First-principles data

At the r2SCAN meta-GGA level, cubic Laves phase ErAl2 shows a reflectance at 450 nm of 60 %, a reflectance at 550 nm of 66 %, a reflectance at 633 nm of 62 % and a reflectance at 650 nm of 61 %.